Calculated properties

## Al2Ti (Cmmm), Al vacancy defect complexed with interstitial C, vacancy on the 4j Al site, with the a axis shorter than b
RPBE results
remark: not checked against measurements
defect formation energy relative to the lowest-energy C site at the Al-rich limit where a native defect becomes spontaneous: 1.98 eV
defect formation energy relative to the lowest-energy C site at the Ti-rich limit where a native defect becomes spontaneous: 1.28 eV
defect formation energy relative to the lowest-energy C site, with chemical potentials halfway between their extremes: 1.63 eV

## the fourth transition state in the aqueous cleavage of the Si-N bond of Si(NH2)(OH)2-N(SiH3)2 (a cluster model of silicon nitride) by HF2⁻ with NH4⁺, 3 further explicit waters, etchant at 1 mol/L, its parts already together, associative path; at this point: Si-N breaks
ωB97M-V/SMD//B3LYP-D4 results
WBI of the Si–N bond to the leaving group: 0.21
IAO atomic charge at the Si centre: 1.89 e
q_IAO(leaving N): -1.12 e

## hydroxylated (001) surface of monoclinic HfO2 with 7.6 bridging OH groups per nm², surface O atom (bonded to O and 3 Hf; 2.2 Å below the adsorbate-free surface's top heavy atom) beside reacted F2 (split into 2 × F (on Hf)), coverage 0.95 per nm²
r²SCAN ΔSCF on r²SCAN+rVV10 geometries results
remark: its lab check passed, but had no case like this; other products may be lower
ΔBE_initial(O 1s) vs. substrate peak: 2.11 eV

## SrTiO3 perovskite, (111) film clamped to the lattice of SrNbO3, space group Cc, pseudocubic axes a ≤ b ≤ c
DFT-LDA results
remark: the same calculation in r2SCAN+rVV10 missed its lab check; the cell is polar, so this may be a frozen ferroelectric's response; r2SCAN+rVV10 missed a lab check of how strain shifts anatase's soft mode; omits the quantum motion that keeps real SrTiO3 non-polar
soft-mode dielectric strength normalised to the sum over all polar phonons (E ∥ a): 0.30
fraction of the b-axis ionic permittivity due to the soft mode: 0.47
Δε_soft/ε_ion along c: 0.47

## a single Sb adatom on bare InP(110)
r²SCAN+rVV10 results
nearest-neighbor P distance at the saddle point of the minimum-barrier hop: 2.72 Å
transition-state height above the clean surface's topmost atom, for the lowest-barrier hop: 1.24 Å
Bader charge at the saddle point of the lowest-barrier hop: 0.19 e
abs(ms) of the adatom from Hirshfeld partitioning, saddle point of the lowest-barrier hop: 0.35 Bohr magnetons

## short-circuited TiN(111)/wz-Al0.67Sc0.33N(0001)/TiN(111) heterostructure with each electrode terminated by its Ti plane, 8 cation planes thick, ordered alloy with zigzag chains of the rarer cation, rock-salt TiN strained to fit the film, abrupt single-domain model, with Sc in place of all the outermost cations at its top interface, polarized toward the top interface
r²SCAN+rVV10 results
remark: not checked against measurements; the electrode is strained by up to 5.6%
zero-field OOP polarization of the mid-film geometry (layered-hexagonal ref.): 109.6 μC/cm2
displacement field D in the middle of the film: 112.2 μC/cm2
εzz at the film center (relative to bulk at the same in-plane lattice): 0.5 %

## bare copper (111) substrate, band of the skeletal bend at CH bonded to two C (mixed with the bend of CH bonded to two C and Cu; C-C stretch of CH bonded to two C; the 2nd highest in wavenumber of 5 such; one mode per cell) at the reacting site after the step aniline → NHPh* + H* (aniline dissociates at a bond to H), 0.9 nm² cell
rev-vdW-DF2 results
remark: not checked against measurements; the product may have lower forms
IR intensity per cell with the field normal to the surface: 1.0 km/mol

## SiO2/4H-SiC (polar faces, model 4), C atom (bonded to 1 O at 1.40 Å and 3 C at 1.63 to 1.67 Å; bonded to the added O; 0.9 Å into the 4H-SiC from the interface at the Si face (0001) of 4H-SiC) at a regular C-C bond with added O (charge 0; 0.5 Å into the 4H-SiC from the interface at the Si face (0001) of 4H-SiC) in a stack
PBEsol ΔSCF on HSE06 geometries results
remark: atoms' shifts narrowly missed their lab check; one small model of the interface; a bond of the stack has broken; the named bond stays whole, and another breaks
C 1s binding energy minus its average over interior sites of the 4H-SiC without the defect: 4.03 eV
initial-state (IS) core-level shift ΔEIS of C 1s, with the mean binding energy inside defect-free 4H-SiC taken as zero: 3.64 eV
final-state term of ΔBE(C 1s) vs. avg. BE inside defect-free 4H-SiC: 0.39 eV

## amorphous 2:1:2 indium-gallium-zinc oxide, In atom (bonded to 4 O; 3.92 Å from the defect) at interstitial H (charge -1; as H on metal; nearest metals Zn at 1.7 Å, Ga at 2.0 Å, Zn at 2.0 Å, Ga at 3.1 Å and Zn at 3.2 Å)
LAK on r²SCAN geometries results
remark: such values missed their lab check, which had only other elements; a learned potential made the glass; usually not the lowest form at this charge
¹¹⁵In NMR quadrupolar coupling parameter C_Q: 275 MHz

## adsorbate-free rutile-type TiO2(110), ordered monolayer of the sulfonic acid C18H38O3S (R-SO3H → RSO3* + H*, R = octadecyl, H* on a surface anion), 2.61 molecules per nm², 1 per cell
r²SCAN+rVV10 on rev-vdW-DF2 geometries results
remark: not checked against measurements; sensitive to the slab's thickness
reaction energy per molecule relative to the uncoated surface and gas-phase molecules (negative = favorable): -3.82 eV

## w-aluminum nitride, substitutional Ga impurity at the Al site complexed with a substitutional C impurity at the N site, charge 0, spin 1/2, about C1 symmetry, nucleus: N with 4 Al at 1.89 to 1.92 Å, 3.01 Å from the atom with the most spin
HSE results
p-orbital spin population in the atom's PAW sphere: 0.042 electrons

## bare Ni(111) slab, Si atom (in SiH3; bonded to 3 H, and to 3 Ni of the surface) of the adsorbed product of the step SiH4 → SiH3* + H*, coverage 1.20 per nm²
PBEsol ΔSCF on r²SCAN+rVV10 geometries results
remark: its lab check passed, but had no case like this; the product may have lower forms
Si 2p3/2 binding energy (referenced to the Fermi level, calibrated to one measured line): 99.80 eV

## β-Si3N4(0001) with NH2 and NH coverages of 6.0 and 6.0 nm⁻², band of the N-H stretch of hydrogen-bonded NH2 bonded to Hf and Si (one mode per cell) at the reacting site before the step N-H* + N-HfCl3* → (N)2HfCl2* + HCl (earlier: HfCl4 binds at N-H and loses Cl as HCl), 1.5 nm² cell
GGA-PBEsol results
bond length averaged over the stretching bonds: 1.041 Å

## wurtzite zinc oxide (P63mc), substitutional Ru impurity at the Zn site, net spin 1 μB at charge +3 and 0 μB at charge +2
HSE results
transition level ε(3+/2+) measured from the VBM: 0.22 eV
transition level ε(3+/2+) measured down from the CBM: 2.32 eV

## amorphous 2:1:3 indium-gallium-zinc oxide, Zn atom (bonded to 3 O and 1 H; to 4 O without the defect; 1.51 Å from the defect) at an O vacancy holding one H (charge -1; as H on metal; the missing O was bonded to 2 In and 2 Zn; nearest metals Zn at 1.5 Å, In at 1.7 Å, Zn at 2.1 Å, In at 2.5 Å and In at 3.5 Å)
r²SCAN results
remark: such values missed their lab check; a learned potential made the glass; it may ionize in a larger cell; metals trap two of the electrons, and in HSE06 such forms are almost never as stable as charge +1
⁶⁷Zn NMR quadrupolar coupling parameter C_Q: 26.1 MHz
asymmetry parameter of the nuclear quadrupole interaction: 0.10

## cubic yttrium oxide, substitutional Zr impurity at the Y site complexed with a substitutional Ca impurity at the Y site, charge -1, spin 1/2, on the Y site with 6 O at a mean 2.28 Å and the Y site with 6 O at a mean 2.28 Å, about C1 symmetry, nucleus: Y with 6 O at 2.24 to 2.39 Å, 3.8 Å from the atom with the most spin
DD-PBE0 on HSE06 geometries results
remark: hardly checked against measurements for such a metal; the orbital term is left out, and may be large; the isotropic part lacks core polarization
isotropic HFCC of ⁸⁹Y: -14.8 MHz
anisotropic ⁸⁹Y hyperfine parameter b (A∥ = a + 2b): -2.38 MHz